Simulation summary

CuGaRh₂ (Fm3̄m) by DFT-LDA -> DOS near EF (about ±0.2 eV) 0.966 states/eV per atom, avg. Fermi velocity vF 3.536 10⁵ m/s
Ge₂Ru (C2/m), at 15 GPa by WC -> DOS near EF (about ±0.2 eV) 0.198 states/eV per atom
MgSiZr (P6̄m2), on the lattice of ZrZnSi by DFT-LDA -> DOS near EF (about ±0.2 eV) 0.170 states/eV per atom, avg. Fermi velocity vF 4.440 10⁵ m/s
MgPd₂SrZn₂ (P3̄m1) by HISS -> DOS near EF (about ±0.2 eV) 0.350 states/eV per atom
AgCuLa₂ (R3m) by r2SCAN meta-GGA -> DOS near EF (about ±0.2 eV) 1.276 states/eV per atom, avg. Fermi velocity vF 1.872 10⁵ m/s
TaAl (P213), on the lattice of TaSn by HSE06 hybrid DFT -> DOS near EF (about ±0.2 eV) 0.675 states/eV per atom
Ga₂OY₄ (I4/mmm) by WC (remark: doubtful: the average over energy may be far from the value at the Fermi level itself, and can even change the other way) -> DOS near EF (about ±0.2 eV) 0.517 states/eV per atom
Ta₃V (P4/mmm) by MS2 -> DOS near EF (about ±0.2 eV) 1.544 states/eV per atom, avg. Fermi velocity vF 4.378 10⁵ m/s
OsPdAs (F-43m) by optB88-vdW -> DOS near EF (about ±0.2 eV) 0.464 states/eV per atom, avg. Fermi velocity vF 6.820 10⁵ m/s
CrGaMn₂ (Fm3̄m), +1.2% biaxial strain in the (001) plane by BLYP -> DOS near EF (about ±0.2 eV) 1.017 states/eV per atom, avg. Fermi velocity vF 2.573 10⁵ m/s, spin polarization near EF -38.33 %, largest single-site spin moment (m_max) 3.355 μ_B
GaN₂SbSc₄ (P6̄m2) by MS-PBEl -> DOS near EF (about ±0.2 eV) 0.452 states/eV per atom
EuInZn₃ (I4mm) by PBEsol+SOC -> DOS near EF (about ±0.2 eV) 1.308 states/eV per atom, largest single-site spin moment (m_max) 6.478 μ_B, largest absolute orbital contribution to an atom's magnetic moment 0.450 μ_B
GeSi₃TaW (P4mm), -0.8% biaxial strain in the (100) plane by rev-vdW-DF2 -> DOS near EF (about ±0.2 eV) 0.223 states/eV per atom
MnSe2 (P63/mmc), on the lattice of VSe2 by SCAN -> DOS near EF (about ±0.2 eV) 0.307 states/eV per atom, spin polarization near EF 97.96 %, largest single-site spin moment (m_max) 3.465 μ_B [experiment: unstrained MnSe2 (pyrite, Pa-3): ordered moment 5 μB (for Mn)]
Ta2WSiC4 (P3m1), +1.6% biaxial strain in the (0001) plane by HSE06 hybrid DFT -> DOS near EF (about ±0.2 eV) 0.391 states/eV per atom, ΔE vs. the undeformed cell 6.680 meV atom⁻¹, average in-plane stress (σxx + σyy)/2 (tensile > 0) 5.181 GPa
Ni₆TaV (Cmmm), +3% uniaxial strain along [100] by r2SCAN meta-GGA -> DOS near EF (about ±0.2 eV) 0.527 states/eV per atom, ΔE vs. the undeformed cell 9.203 meV atom⁻¹, uniaxial tensile stress (negative in compression) 8.262 GPa
GeRu₄TiZn₂ (P4/mmm) by r2SCAN-L -> DOS near EF (about ±0.2 eV) 0.919 states/eV per atom
InTi2C (R3m), on the lattice of MgTi2C by HSE06 hybrid DFT -> DOS near EF (about ±0.2 eV) 0.256 states/eV per atom, avg. Fermi velocity vF 5.349 10⁵ m/s
CaCd3 (Pm-3m) by MS1 -> DOS near EF (about ±0.2 eV) 0.545 states/eV per atom, avg. Fermi velocity vF 8.608 10⁵ m/s
Al₃Ni₅ (Cmmm), +1% biaxial strain in the (100) plane by r2SCAN+rVV10 -> DOS near EF (about ±0.2 eV) 0.493 states/eV per atom, ΔE vs. the undeformed cell 1.494 meV atom⁻¹, average in-plane stress (σxx + σyy)/2 (tensile > 0) 1.666 GPa
NiRu₂Y₃ (P4/mmm), -1% biaxial strain in the (110) plane by LAK (remark: doubtful) -> DOS near EF (about ±0.2 eV) 0.411 states/eV per atom
Cu₄Si (I4/m) by DFT-LDA -> DOS near EF (about ±0.2 eV) 0.245 states/eV per atom, Hill-averaged shear modulus GH 65.33 GPa, Young's modulus E in the Hill approximation 175.9 GPa, C11 267.9 GPa, C12 154.6 GPa, C13 158.6 GPa
CdO (Pm-3m) by DFT-LDA -> DOS near EF (about ±0.2 eV) 0.323 states/eV per atom, avg. Fermi velocity vF 1.540 10⁵ m/s
Ca₃InO (Pm3̄m), at 6 GPa by LAK -> DOS near EF (about ±0.2 eV) 0.619 states/eV per atom
YNi2Si2 (I4/mmm) by DFT-LDA -> DOS near EF (about ±0.2 eV) 0.597 states/eV per atom
AlSr (Cmcm) by HSE06 hybrid DFT -> DOS near EF (about ±0.2 eV) 0.607 states/eV per atom, avg. Fermi velocity vF 4.471 10⁵ m/s
B2 AlRh, -1% uniaxial strain along [110] by HSE06 hybrid DFT -> DOS near EF (about ±0.2 eV) 0.172 states/eV per atom, avg. Fermi velocity vF 7.988 10⁵ m/s, ΔE vs. the undeformed cell 1.204 meV atom⁻¹, uniaxial tensile stress (negative in compression) -3.079 GPa
BaPt2As (I-42d), at 1 GPa by GGA-PBEsol (remark: doubtful) -> DOS near EF (about ±0.2 eV) 0.320 states/eV per atom
Au₂CrO₂ (P3̄m1), +0.5% biaxial strain in the (0001) plane by HSE06 hybrid DFT (remark: doubtful) -> DOS near EF (about ±0.2 eV) 0.239 states/eV per atom
BaGe₂Sn₃ (P6/mmm) by TM -> DOS near EF (about ±0.2 eV) 0.482 states/eV per atom
C49 Si₂Zr, at 12 GPa by MS-PBEl -> DOS near EF (about ±0.2 eV) 0.183 states/eV per atom
Ti3Si2 (P4/mbm) by HISS -> DOS near EF (about ±0.2 eV) 0.512 states/eV per atom